{"compound": "Sc₆Zn₆SnSi₂", "space_group": "C2/m", "method": "DFT (PBEsol)", "formation energy from the elements [eV per atom]": -0.47}
{"compound": "CdIn₄Sb₄S", "space_group": "R3m", "method": "DFT (PBEsol)", "formation energy from the elements [eV per atom]": -0.15}
{"compound": "HgInAsSe", "space_group": "R3m", "method": "r2SCAN+D3(BJ)", "remark": "doubtful: it includes the strain energy of another functional's geometry", "formation energy from the elements [eV per atom]": -0.34}
{"compound": "CaFe3O4", "space_group": "R-3c", "method": "PBE+U", "formation energy from the elements [eV per atom]": -1.88}